| Crystal | Symmetry | System | Theory | Remark | Static k value | expt. |
|---|---|---|---|---|---|---|
| rock-salt rubidium bromide | No. 225 | +3% isotropic strain within the (110) plane | GGA-PBEsol | - | 5.7 | unstrained RbBr (Fm-3m): static permittivity 5 (at 2 MHz) |
| alpha-germanium(IV) nitride | - | -1.6% isotropic strain within the (0001) plane | GGA-PBEsol | - | 10.0 | Ge3N4 (amorphous): static permittivity 8 (film, vapor deposited, average over growth temperatures) |
| orthorhombic ZnMg2O3 | No. 71 | - | GGA-PBE | - | 15.1 | - |
| Cd3SSe2 | P3m1 | - | GGA-PBE | doubtful | 12.7 | - |
| tetragonal Al4PSbAs2 | No. 82 | +0.8% isotropic strain within the (001) plane | GGA-PBEsol | doubtful | 12.1 | - |
| monoclinic CsH2PO3Te | No. 8 | - | GGA-PBEsol | - | 6.4 | - |
| orthorhombic HInO2 | No. 31 | -1.2% isotropic strain within the (001) plane | GGA-PBE | - | 11.6 | - |
| Mg3SeTe2 | P3m1 | +0.5% biaxial strain in the (0001) plane | GGA-PBEsol | - | 7.9 | - |